Simulation summary

With r²SCAN+rVV10, we obtain for orthorhombic BiGa (Cmcm) an average atomic basin volume of gallium from Bader analysis of 20.0 Å^3 and an average atomic basin volume of bismuth from Bader analysis of 31.5 Å^3.
Calculations on Mn3C (Cmcm) with r2SCAN yield an average atomic basin volume of manganese from Bader analysis of 10.9 Å^3 and an average atomic basin volume of carbon from Bader analysis of 9.8 Å^3.
Calculations on triclinic C₁₆H₁₆N₂O (P-1) with r²SCAN+rVV10 yield an average atomic basin volume of carbon from Bader analysis of 10.1 Å^3, an average atomic basin volume of hydrogen from Bader analysis of 6.4 Å^3, an average atomic basin volume of oxygen from Bader analysis of 16.0 Å^3 and an average atomic basin volume of nitrogen from Bader analysis of 10.0 Å^3.
Calculations on cubic GaCo₂Sc (Fm-3m) with r2SCAN yield an average atomic basin volume of scandium from Bader analysis of 9.6 Å^3, an average atomic basin volume of cobalt from Bader analysis of 14.6 Å^3 and an average atomic basin volume of gallium from Bader analysis of 14.4 Å^3.
With r2SCAN, we obtain for monoclinic ordered Sr₀.₅Ca₀.₅CO₃ (C2/c) an average atomic basin volume of strontium from Bader analysis of 16.8 Å^3, an average atomic basin volume of calcium from Bader analysis of 11.7 Å^3, an average atomic basin volume of carbon from Bader analysis of 3.1 Å^3 and an average atomic basin volume of oxygen from Bader analysis of 15.1 Å^3.
Calculations on Ce2NpN2Se2 (C2/m) with r2SCAN yield an average atomic basin volume of cerium from Bader analysis of 20.4 Å^3, an average atomic basin volume of neptunium from Bader analysis of 18.8 Å^3, an average atomic basin volume of nitrogen from Bader analysis of 14.7 Å^3 and an average atomic basin volume of selenium from Bader analysis of 32.0 Å^3.
Calculations on MgAs2I8 (P-1) with r²SCAN+rVV10 yield an average atomic basin volume of magnesium from Bader analysis of 6.5 Å^3, an average atomic basin volume of arsenic from Bader analysis of 19.7 Å^3 and an average atomic basin volume of iodine from Bader analysis of 45.0 Å^3.
With r²SCAN+U, we obtain for monoclinic Ta₂TiMg₂O₈ (C2/c) an average atomic basin volume of magnesium from Bader analysis of 4.7 Å^3, an average atomic basin volume of titanium from Bader analysis of 10.2 Å^3, an average atomic basin volume of tantalum from Bader analysis of 9.4 Å^3 and an average atomic basin volume of oxygen from Bader analysis of 13.8 Å^3.
With r2SCAN, we obtain for tetragonal FeMn₂Cr (P4/mmm) an average atomic basin volume of chromium from Bader analysis of 12.2 Å^3, an average atomic basin volume of manganese from Bader analysis of 12.2 Å^3 and an average atomic basin volume of iron from Bader analysis of 13.3 Å^3.
Calculations on orthorhombic Ga₂Pb₂S₅ (Pbca) with r2SCAN yield an average atomic basin volume of lead from Bader analysis of 24.9 Å^3, an average atomic basin volume of gallium from Bader analysis of 12.3 Å^3 and an average atomic basin volume of sulfur from Bader analysis of 27.6 Å^3.
With r2SCAN, we obtain for orthorhombic Zn₃Cu (Cmcm) an average atomic basin volume of copper from Bader analysis of 13.1 Å^3 and an average atomic basin volume of zinc from Bader analysis of 13.2 Å^3.
With r2SCAN, we obtain for Ni3AuC (Pm-3m) an average atomic basin volume of nickel from Bader analysis of 9.7 Å^3, an average atomic basin volume of gold from Bader analysis of 18.2 Å^3 and an average atomic basin volume of carbon from Bader analysis of 8.1 Å^3.
With r2SCAN, we obtain for rhombohedral BiAu₃ (R-3m) an average atomic basin volume of gold from Bader analysis of 19.8 Å^3 and an average atomic basin volume of bismuth from Bader analysis of 25.1 Å^3.
With r2SCAN, we obtain for rhombohedral Pd₄SrO₈ (R-3m) an average atomic basin volume of strontium from Bader analysis of 19.2 Å^3, an average atomic basin volume of palladium from Bader analysis of 12.4 Å^3 and an average atomic basin volume of oxygen from Bader analysis of 13.8 Å^3.
With r2SCAN, we obtain for rhombohedral NbLa₂CaO₆ (R-3) an average atomic basin volume of calcium from Bader analysis of 11.0 Å^3, an average atomic basin volume of lanthanum from Bader analysis of 19.1 Å^3, an average atomic basin volume of niobium from Bader analysis of 9.8 Å^3 and an average atomic basin volume of oxygen from Bader analysis of 13.9 Å^3.
Calculations on monoclinic NbTi₅C₆ (C2/m) with r2SCAN yield an average atomic basin volume of titanium from Bader analysis of 7.8 Å^3, an average atomic basin volume of niobium from Bader analysis of 10.4 Å^3 and an average atomic basin volume of carbon from Bader analysis of 12.4 Å^3.